Q: What does r2SCAN+rVV10 give for the (011) surface plane of BaAs2 (barium arsenide) (Pc) (As termination above As)?
A: The electron work function is 3.43 eV.

Q: What does DFT-r2SCAN give for the (100) surface plane of Y2Mo2C3 (yttrium molybdenum carbide) (C2/m) (C termination above Y and, on the other side, Y termination above Mo)?
A: The average surface formation energy is 2.39 J/m2 and the directionally averaged mean tensile surface stress f is 0.0 N/m.

Q: What does DFT-r2SCAN give for the (110) surface plane of Ca-Pd-In compound Ca5Pd2In (I4/mcm) (Ca4Pd2 termination above Pd)?
A: The electron work function is 2.96 eV.

Q: What does r2SCAN+rVV10 give for Sr2Ca2SbAsO (100) (I4mm) (Sr2Ca2SbAsO termination above Sr2Ca2SbAsO, from the bulk band edges)?
A: The ionization potential is 3.70 eV.